DFT results

| crystal | space group | case | theory | energy of formation [eV per atom] | lab value |
|---|---|---|---|---|---|
| Tl2CuF4 | #64 | - | DFT-r2SCAN | -1.91 | - |
| Hf6Co8Be15 | Fm-3m | - | DFT-r2SCAN | -0.28 | - |
| KCaBi | #62 | spin-unpolarized | DFT-r2SCAN | -0.88 | - |
| V2W15P3 | Amm2 | no spin | DFT-r2SCAN | -0.20 | - |
| RbVS2 | #15 | - | r²SCAN+rVV10 | -1.30 | - |
| KCu2MoF6 | P312 | - | r²SCAN+U | -1.99 | - |
| ScRe3OsSi2 | #38 | - | DFT-r2SCAN | -0.49 | - |
| MgSeO4 | #62 | - | DFT-r2SCAN | -1.56 | MgSeO4 (phase not stated): formation enthalpy = -968.51 kJ/mol (298 K) |
| Ba2UHfO6 | #12 | - | r²SCAN+U | -3.58 | - |
| Hf2Pt3Al3 | #194 | - | DFT-PBE | -0.78 | - |
| Rb3Bi3O8 | #164 | - | DFT-r2SCAN | -1.21 | - |
| TlMgVO4 | #173 | - | DFT-r2SCAN | -2.37 | - |